Computed values

The point defect Ti$_{\mathrm{U}}$ in USbS (No. 129) (1 of 8 replaced) was studied in GGA-PBEsol, where its a-axis length equals 4.020 Å, its unit cell dimension c equals 8.106 Å, its mean dopant–neighbour distance over the 5 closest atoms equals 2.693 Å and its lattice volume change on a per-atom basis equals -0.245 %.
the (10-11) ScVO$_3$ surface (No. 148) (film thickness 8.5 Å) was studied in r²SCAN, where its calculated E$_g$ equals 0.68 eV.
Within r²SCAN+SOC, a neutral Zr-on-Sn antisite in Zr5AlSn2 (C2/c) (32-atom cell, from the pure elements) is found to have an energy of formation of 2.37 eV.
Within HISS, Co$_2$Ni$_8$Zn (No. 12) (remark: doubtful: the cells may be in different spin or electronic states, so their differences needn't come from the stated change) is found to have a N(E) within ~0.4 eV of E$_F$ of 0.295 states/eV per atom, a spin polarization ratio near the Fermi energy of -30.71 % and a highest spin magnetic moment among all atomic sites of 2.213 μB.
Within HISS, a neutral Ti-on-Sb antisite in Ti4N2PSb (P-6m2) (32-atom cell) is found to have a N(E) within ~0.4 eV of E$_F$ of 0.383 states/eV per atom.
Within r²SCAN, a (010) thin film of Ba$_2$InPbP (ca. 10 Å thick, in the ordered crystal's own setting, outermost In sites occupied by Al) is found to have an ionization potential (IP) of 3.14 eV.
Within MACE-MPA-0 (machine-learned potential), Sc$_3$O (No. 167) (remark: without LO-TO splitting) is found to have a maximum zone-center phonon frequency (no LO-TO splitting) of 363 cm-1.
the (100) Mg$_3$La$_2$Pd$_2$ surface (No. 12) (film thickness 14.4 Å) was studied in rev-vdW-DF2, where its workfunction equals 3.02 eV.
Within r²SCAN, Pd$_2$AuSn$_4$ (No. 166) is found to have an atomic volume of 22.0 Å³/atom.
Hf3Au2CuAl3 (P31m) was studied in HSE12, where its N(E) within ~0.4 eV of E$_F$ equals 0.256 states/eV per atom.
AuSbTe (No. 15) was studied in GGA-PBEsol (remark: doubtful: it relaxed to a cell whose proportions differ from the given one's by over 8%), where its bulk modulus equals 41 GPa.
Within GGA-PBEsol, a (10-10) thin film of ScZr$_2$Zn$_6$ (~13 Å thick ({11-20} of the parent hexagonal lattice), outermost Zn replaced by Li) is found to have a workfunction of 4.01 eV.